At the rev-vdW-DF2 level, Al/Sc-terminated Al3Sc(111) with additional Al adatoms on top (slab area 1.16 × 10⁻¹⁴ cm² per cell) (remark: not checked against measurements; lies above a mixture of thinner and denser layers in rev-vdW-DF2) shows an E_f per adsorbate at 3.4 nm⁻² (average, referenced to bulk Al) of 0.18 eV, an E_f per adsorbate at 5.2 nm⁻² (average, referenced to bulk Al) of 0.05 eV, an E_f per adsorbate at 6.9 nm⁻² (average, referenced to bulk Al) of 0.01 eV, an E_f per adsorbate at 8.6 nm⁻² (average, referenced to bulk Al) of -0.03 eV, an E_f per adsorbate at 10.3 nm⁻² (average, referenced to bulk Al) of -0.03 eV and an E_f per adsorbate at 12.1 nm⁻² (average, referenced to bulk Al) of -0.04 eV. At the r²SCAN + Landauer transport level, B at the [1-10]-tilt Σ3 (112) coherent twin boundary in body-centered cubic Mo (solute in interstitial positions, 2.74 per nm² of boundary area) (remark: this method missed its lab check on pure metals' clean boundaries; may not be converged) shows a RA_doped − RA_clean of 0.087 fΩ m², a Sharvin-corrected specific resistance of 0.747 fΩ m², a R̄ of 47.3 % and a Landauer conductance per unit cross-sectional area of 0.6325 ×10¹⁵ S/m². According to r²SCAN-D4/SMD//B3LYP-D4, the breaking of the Ge-H bond by aqueous HF2⁻ in germanium modeled as the cluster Ge(GeH3)2F-H (associative attack at 1 molar etchant, with 3 more water molecules included explicitly) (remark: this method missed its lab check; the change with temperature is unreliable; ωB97M-V's barriers for Ge and SiGe are far above those from measured etch rates) has a log₁₀(k_TST/s⁻¹) per bond (80 °C, [etchant] = 1 M) of -3.5. At the PBEsol + a Boltzmann size-effect model level, Cu3Au-type ZrIr3 (single-crystalline, specularity parameter p = 0, average over crystal orientations) (remark: not checked against measurements; its bulk resistivity comes from a calculation that missed its lab check) shows a ρ(295 K) of a square wire, w = h = 5 nm of 26.1 micro-ohm cm, a ρ(295 K) of a square wire, w = h = 10 nm of 18.0 micro-ohm cm, a ρ(295 K) of a square wire, w = h = 20 nm of 13.9 micro-ohm cm and a ρ(295 K) of a square wire, w = h = 50 nm of 11.4 micro-ohm cm. According to DFT-r2SCAN, a Zn atom (bonded to 4 O; 2.60 Å from the defect) at interstitial H (charge +1; as a hydroxyl; nearest metals Ga at 2.5 Å, Zn at 2.6 Å, In at 2.8 Å, In at 2.8 Å and In at 3.0 Å) in a-In–Ga–Zn–O with cation ratio In:Ga:Zn = 2:2:1 (remark: not checked against measurements; a learned potential made the glass; without the cell's charged background, about 0.2 eV higher per unit of positive charge; with the core hole its sign may differ) has an initial-state contribution to the Zn 1s binding energy shift from the average over Zn atoms in the defect-free film of 0.01 eV and a change in the atom's initial-state Zn 1s binding energy on introducing the defect of 0.40 eV. At the DFT-HSE06 level, W_In with added H near the a-HfO2/a-In3GaZn2O8 interface (d_int = 3.0 Å (in a-In3GaZn2O8, from interface #1)) (remark: one site in one model; one charge is only metastable; the glass itself may hold the carrier; the passivant doesn't stay bonded at the defect; this method missed its lab check) shows a +4/+3 CTL referenced to the VBM of amorphous In3GaZn2O8 of 2.27 eV, a +3/+2 CTL referenced to the VBM of amorphous In3GaZn2O8 of 2.64 eV and a +3/+1 CTL referenced to the VBM of amorphous In3GaZn2O8 of 2.46 eV. According to DFT-PBEsol, the band of the umbrella of CH3 bonded to Si (2 modes per cell) at the reacting site after the step O-H* + SiMe2(NMe2)2 → O-SiMe2(NMe2)* + HNMe2 on hydroxylated α-Al2O3(0001) surface with 15.3 bridging OH groups per nm² (computational cell 1.4 nm² in area) (remark: not checked against measurements; the product may have lower forms) has an integrated IR absorption intensity per cell, polarised along the surface normal of 19 km/mol. According to DD-PBE0 on HSE06 geometries, the vacancy–phosphorus complex (V_Si–P_Ge) in zinc-blende SiGe (an ordered alloy, charge -2, spin 1/2, about Cs symmetry, nucleus: Si with 4 Ge at 2.40 to 2.42 Å, 6.32 Å from the atom with the most spin, mean of 2 alike) has an atomic spin population (Voronoi partitioning) of 0.018 electrons.